{"compound": "single Br atom on free-standing graphene with a divacancy whose 4 edge carbons are substituted by N", "method": "transition-state theory on rev-vdW-DF2 on r2SCAN+rVV10 geometries", "remark": "not checked against measurements; the atom probably desorbs more easily than it passes; rough, by a factor of ten or more; no tunnelling", "log₁₀(k/s⁻¹) for through-sheet barrier crossing from the landing site at 25 °C": -40.5, "log₁₀(k/s⁻¹) for through-sheet barrier crossing from the landing site at 400 °C": -11.8}
{"compound": "one H atom on free-standing graphene with a divacancy rebuilt as three pentagons and three heptagons", "method": "transition-state theory on rev-vdW-DF2 on r2SCAN+rVV10 geometries", "remark": "not checked against measurements; bonds of the sheet break open; rough, by a factor of ten or more; no tunnelling", "log₁₀(k/s⁻¹) for through-sheet barrier crossing from the landing site at 25 °C": -32.2, "log₁₀(k/s⁻¹) for through-sheet barrier crossing from the landing site at 400 °C": -6.8}